Simulation summary

1. BaCa (space group Pm-3m): r2SCAN+rVV10 density 2.76 g cm⁻³, cohesive energy Ec 2.17 eV atom⁻¹, density of states at the Fermi level 1.744 per eV per atom